First-principles data

Task: estimate the r²SCAN+rVV10 result for Hf$_{0.51}$La$_{0.37}$Ti$_{0.12}$O$_{x}$ glass (remark: a learned potential made the glass).
Answer: ρ 7.495 g/cm^3, Young's modulus E 113 GPa, mean cationic coordination number ⟨CN⟩ 6.47, average bond length 2.245 Å and energy of formation ΔE$_{f}$ -3.73 eV/atom

Task: estimate the r²SCAN+rVV10 result for silicon yttrium boron oxynitride glass (Si$_{0.52}$Y$_{0.28}$B$_{0.2}$O$_{0.738}$N$_{0.681}$) (remark: a learned potential made the glass).
Answer: ρ 3.468 g/cm^3, Young's modulus E 116 GPa, mean cationic coordination number ⟨CN⟩ 4.42, average bond length 1.929 Å and energy of formation ΔE$_{f}$ -2.21 eV/atom

Q: What does r2SCAN give for glassy Fe$_{0.63}$B$_{0.19}$Ta$_{0.18}$ (remark: a learned potential made the glass)?
A: The ρ is 9.913 g/cm^3, the average CN is 12.1, the average bond length is 2.555 Å and the energy of formation ΔE$_{f}$ is 0.0214 eV/atom.

Q: What does r²SCAN+rVV10 give for Se$_{0.56}$Ge$_{0.26}$Te$_{0.18}$ glass (remark: a learned potential made the glass)?
A: The ρ is 4.448 g/cm^3, the Young's modulus E is 14.9 GPa, the average CN is 2.54, the average bond length is 2.442 Å and the energy of formation ΔE$_{f}$ is -0.119 eV/atom.

Task: estimate the r²SCAN+rVV10 result for Ge$_{0.25}$Ti$_{0.12}$Al$_{0.07}$Te$_{0.56}$O$_{x}$ glass (remark: a learned potential made the glass).
Answer: ρ 4.903 g/cm^3, Young's modulus E 55.7 GPa, mean cationic coordination number ⟨CN⟩ 4.29, average bond length 1.890 Å and energy of formation ΔE$_{f}$ -1.63 eV/atom

Q: What does r²SCAN+rVV10 give for amorphous Si27Ge25P11Te37 (remark: a learned potential made the glass)?
A: The ρ is 4.472 g/cm^3, the Young's modulus E is 35.0 GPa, the average CN is 3.15, the average bond length is 2.512 Å and the energy of formation ΔE$_{f}$ is 0.0717 eV/atom.

Task: estimate the r²SCAN+rVV10 result for Ta$_{0.58}$Sc$_{0.27}$Hf$_{0.15}$O$_{x}$ glass (remark: a learned potential made the glass).
Answer: ρ 7.232 g/cm^3, Young's modulus E 110 GPa, mean cationic coordination number ⟨CN⟩ 6.02, average bond length 2.035 Å and energy of formation ΔE$_{f}$ -3.31 eV/atom

Task: estimate the r²SCAN+rVV10 result for Ge$_{0.45}$Se$_{0.28}$Te$_{0.19}$As$_{0.08}$ glass (remark: a learned potential made the glass).
Answer: ρ 5.001 g/cm^3, Young's modulus E 28.2 GPa, average CN 3.00, average bond length 2.548 Å and energy of formation ΔE$_{f}$ -0.0301 eV/atom

Q: What does r²SCAN+rVV10 give for amorphous Si29Ga8Se63 (remark: a learned potential made the glass)?
A: The ρ is 3.442 g/cm^3, the Young's modulus E is 15.0 GPa, the average CN is 2.80, the average bond length is 2.319 Å and the energy of formation ΔE$_{f}$ is -0.411 eV/atom.

Task: estimate the r²SCAN+rVV10 result for Ta$_{0.48}$Al$_{0.27}$Hf$_{0.25}$O$_{x}$ glass (remark: a learned potential made the glass).
Answer: ρ 7.189 g/cm^3, Young's modulus E 111 GPa, mean cationic coordination number ⟨CN⟩ 5.60, average bond length 1.971 Å and energy of formation ΔE$_{f}$ -3.23 eV/atom

Q: What does r²SCAN+rVV10 give for amorphous Sb39Ge23Se38 (remark: a learned potential made the glass)?
A: The ρ is 5.337 g/cm^3, the Young's modulus E is 29.9 GPa, the average CN is 2.90, the average bond length is 2.634 Å and the energy of formation ΔE$_{f}$ is -0.0542 eV/atom.

Task: estimate the r2SCAN result for glassy Fe$_{0.77}$B$_{0.14}$Si$_{0.09}$ (remark: a learned potential made the glass).
Answer: ρ 7.120 g/cm^3, average CN 12.2, average bond length 2.501 Å and energy of formation ΔE$_{f}$ -0.0129 eV/atom

Q: What does r²SCAN+rVV10 give for Hf$_{0.54}$Al$_{0.26}$Sc$_{0.2}$O$_{x}$ glass (remark: a learned potential made the glass)?
A: The ρ is 7.195 g/cm^3, the Young's modulus E is 160 GPa, the mean cationic coordination number ⟨CN⟩ is 5.89, the average bond length is 2.044 Å and the energy of formation ΔE$_{f}$ is -3.62 eV/atom.

Task: estimate the r²SCAN+rVV10 result for Bi$_{0.58}$Ga$_{0.19}$Al$_{0.18}$Ti$_{0.05}$O$_{x}$ glass (remark: a learned potential made the glass).
Answer: ρ 6.941 g/cm^3, Young's modulus E 54.6 GPa, mean cationic coordination number ⟨CN⟩ 4.75, average bond length 2.108 Å and energy of formation ΔE$_{f}$ -1.88 eV/atom

Task: estimate the r2SCAN result for amorphous Co67Ta20Hf13 (remark: a learned potential made the glass).
Answer: ρ 12.24 g/cm^3, average CN 12.4, average bond length 2.674 Å and energy of formation ΔE$_{f}$ -0.0287 eV/atom

Q: What does r²SCAN+rVV10 give for Ge$_{0.4}$Te$_{0.31}$As$_{0.29}$ glass (remark: a learned potential made the glass)?
A: The ρ is 5.328 g/cm^3, the Young's modulus E is 34.9 GPa, the average CN is 3.10, the average bond length is 2.572 Å and the energy of formation ΔE$_{f}$ is 0.0863 eV/atom.

Q: What does r2SCAN give for glassy Co$_{0.67}$Ta$_{0.17}$P$_{0.1}$Si$_{0.06}$ (remark: a learned potential made the glass)?
A: The ρ is 10.43 g/cm^3, the average CN is 12.2, the average bond length is 2.568 Å and the energy of formation ΔE$_{f}$ is -0.146 eV/atom.

Q: What does r²SCAN+rVV10 give for S$_{0.55}$Sb$_{0.19}$Te$_{0.18}$Ge$_{0.08}$ glass (remark: a learned potential made the glass)?
A: The ρ is 3.969 g/cm^3, the Young's modulus E is 18.3 GPa, the average CN is 2.40, the average bond length is 2.444 Å and the energy of formation ΔE$_{f}$ is -0.128 eV/atom.

Q: What does r²SCAN+rVV10 give for amorphous In44Zn34Sn22 oxide (remark: a learned potential made the glass)?
A: The ρ is 6.514 g/cm^3, the Young's modulus E is 105 GPa, the mean cationic coordination number ⟨CN⟩ is 5.24, the average bond length is 2.091 Å and the energy of formation ΔE$_{f}$ is -1.72 eV/atom.

Task: estimate the r²SCAN+rVV10 result for Al$_{0.69}$Nb$_{0.17}$Sc$_{0.14}$O$_{x}$ glass (remark: a learned potential made the glass).
Answer: ρ 3.734 g/cm^3, Young's modulus E 146 GPa, mean cationic coordination number ⟨CN⟩ 5.06, average bond length 1.904 Å and energy of formation ΔE$_{f}$ -3.22 eV/atom

Task: estimate the r²SCAN+rVV10 result for Al$_{0.4}$Zn$_{0.39}$Sn$_{0.21}$O$_{x}$ glass (remark: a learned potential made the glass).
Answer: ρ 5.012 g/cm^3, Young's modulus E 125 GPa, mean cationic coordination number ⟨CN⟩ 4.78, average bond length 1.941 Å and energy of formation ΔE$_{f}$ -2.30 eV/atom

Task: estimate the r²SCAN+rVV10 result for amorphous Ge19Se76Te5 (remark: a learned potential made the glass).
Answer: ρ 4.251 g/cm^3, Young's modulus E 13.2 GPa, average CN 2.39, average bond length 2.392 Å and energy of formation ΔE$_{f}$ -0.0858 eV/atom

Task: estimate the r²SCAN+rVV10 result for amorphous In51Ga27Si22 oxide (remark: a learned potential made the glass).
Answer: ρ 5.392 g/cm^3, Young's modulus E 94.3 GPa, mean cationic coordination number ⟨CN⟩ 4.94, average bond length 1.993 Å and energy of formation ΔE$_{f}$ -2.13 eV/atom

Task: estimate the r²SCAN+rVV10 result for Te$_{0.54}$Sb$_{0.46}$ glass (remark: a learned potential made the glass).
Answer: ρ 5.893 g/cm^3, Young's modulus E 20.4 GPa, average CN 2.75, average bond length 2.906 Å and energy of formation ΔE$_{f}$ 0.0166 eV/atom